First-principles data

At the HSE06@PBE level, Sn<sub>3</sub>S<sub>5</sub>Se (Cm, #8) shows a calculated electronic band gap of 1.74 eV.

At the HSEsol level, Ge<sub>9</sub>SnSi<sub>2</sub> (Cm, #8) shows a calculated electronic band gap of 0.66 eV.